Calculated properties

Cu14ZnGe [Amm2], neutral Cu vacancy (site 4 of 7), 48-atom cell | DFT (PBEsol) | electronic density of states near the Fermi level (within about 0.4 eV): 0.310 states/eV per atom
(112̄0)-oriented V₂CoNi₂Si₄ surface [P3m1], 3.8 Å film | DFT (r2SCAN) | average nearest-neighbor distance: 2.291 Å | slab thickness between the outermost nuclei: 2.133 Å | shortest interatomic contact: 2.230 Å
GaAl₄N₂As₃ [R3m] | DFT (r2SCAN) | volume: 17.6 A^3/atom
(1 0 0)-oriented AlBN₂ surface [P4̄m2], 12.6 Å film | TASK | calculated minimum vertical band gap: 3.814 eV
keatite (silica), As dopant on a Si site (site 1 of 2), 1 in 12 | DFT (r2SCAN) | calculated maximum gap around the Fermi energy: 3.259 eV | calculated occupied-unoccupied gap: 1.520 eV [experimental value: undoped SiO2 (quartz, P3121): band gap 9.0 eV (approximate)]
Ba₃YHf₂O₉ [P3̄m1], neutral vacancy on the Hf sublattice, 30-atom cell, from the pure elements | DFT (PBEsol) | formation energy E_f: 17.97 eV
CoPdGe₄ [R3̄m], Ga dopant on a Co site, 1 in 4 | r2SCAN+rVV10 | electronic density of states near the Fermi level (within about 0.4 eV): 0.363 states/eV per atom
Ti5Co4Cu [P4/mmm] | PET-OMat-S (machine-learned potential) | bulk modulus B0: 146 GPa
PdAl [P2₁3], vanadium dopant on a Pd site, 3.12% V | DFT-LDA (remark: doubtful) | electronic density of states near the Fermi level (within about 0.4 eV): 0.268 states/eV per atom
(1 0 1)-oriented Y₂SiSe surface [I4₁/amd], 10.3 Å film | DFT (PBEsol) | γ_surf: 1.03 J/m²
HfZrVS₆ [R3], two-dimensional structure, 2 layers | rVV10 | electronic density of states near the Fermi level (within about 0.2 eV): 0.548 states/eV per atom | spin polarization near the Fermi level: 99.87 % | maximum site-projected spin moment: 1.037 μ_B
(1 0 0)-oriented Ba₄PI₅ surface [C2/m], 10.1 Å film | DFT-LDA | calculated minimum vertical band gap: 1.715 eV
Sc2LiGa2 [P4/mbm] | GAM (remark: doubtful: it relaxed to a cell whose proportions differ from the given one's by over 8%) | electronic density of states near the Fermi level (within about 0.4 eV): 0.730 states/eV per atom
akimotoite (MgSiO3) [R-3], Zr substituting for Mg, 1 in 8 | DFT (PBEsol) | calculated maximum gap around the Fermi energy: 5.388 eV | calculated occupied-unoccupied gap: 0.000 eV [experimental value: undoped MgSiO3 (enstatite, Pbca): band gap 8.8 eV (300 K, normal-incidence specular reflectance)]
BaCuP₂O₇ [P1̄], Sr dopant on a Ba site, 1 in 4 | DFT (r2SCAN) | a: 5.221 Å | unit-cell edge length b: 7.349 Å | c-axis lattice parameter: 7.527 Å | ⟨d⟩ from the doped site to its 10 NNs: 2.817 Å | relative change in mean atomic volume: -2.151 %
Cd₂SnPbP₄ [I4̄] | PET-MAD-S 1.6 (machine-learned potential) | enthalpy of formation: -0.08 eV atom⁻¹